Computed values

Calculations on a 4-µm-thick zinc-blende SiC drift layer with a doping concentration of 7×10¹⁵ cm⁻³ with VASP (PBE) yield a voltage at breakdown of 341 V, a critical electric field of 1.10 MV/cm and a field for an electron ionization rate of 10⁴ cm⁻¹ of 1.08 MV/cm.
Calculations on Zn4SiTe6 [No. 21] with r2SCAN+rVV10 yield a ΔE_f of -0.40 eV atom⁻¹.
Calculations on GaHfSb [No. 129] with r²SCAN yield a ΔE_f of -0.38 eV atom⁻¹.
With DD-r2SCANH with spin-orbit coupling, we obtain for CuBe2O2F [P63/mmc] a DD-r2SCANH minimum direct gap minus fundamental gap of 0.00 eV.